Calculated properties

PBEsol on HSE06 geometries predicts that a substitutional Si impurity at the Al site complexed with a N monovacancy in 2H-aluminium nitride (charge -1, spin 1/2, about Cs symmetry, nucleus: N with 4 Al at 1.86 to 1.93 Å, 3.52 Å from the atom with the most spin, mean of 2 alike) has a ¹⁴N Fermi contact hyperfine constant of 24.9 MHz, a dipolar hyperfine coupling T of ¹⁴N (A∥ = A_iso + 2T) of 2.25 MHz, a ¹⁴N nuclear quadrupole coupling constant of -0.23 MHz and an atomic spin population (Voronoi partitioning) of 0.055 electrons. r2SCAN on HSE06 geometries predicts that a substitutional Sc impurity at the Ga site complexed with a N interstitial in wurtzite gallium mononitride (charge +1, spin 1, about Cs symmetry, nucleus: N with 1 N at 1.26 Å, 1 Ga at 1.93 Å and 1 Sc at 2.12 Å, part of the defect and with the most spin) (remark: in a test radical the isotropic part was over 25% off the all-electron value) has a ¹⁴N Fermi contact hyperfine constant of 22.6 MHz and a dipolar hyperfine coupling T of ¹⁴N (A∥ = A_iso + 2T) of -11.8 MHz. HSE06 predicts that a substitutional Si impurity at the B site complexed with a B monovacancy in h-boron nitride (P6_3/mmc, No. 194) (at the measured lattice, charge -3, spin 1/2, about C1 symmetry, nucleus: N with 2 B at 1.38 to 1.39 Å, 2.56 Å from the atom with the most spin) has a ¹⁴N Fermi contact hyperfine constant of 7.59 MHz, a dipolar hyperfine coupling T of ¹⁴N (A∥ = A_iso + 2T) of 0.94 MHz, a ¹⁴N nuclear quadrupole coupling constant of -2.28 MHz, an asymmetry of the EFG tensor of 0.83, an atomic spin population (Voronoi partitioning) of 0.021 electrons and a s-orbital spin population in the atom's PAW sphere of 0.003 electrons.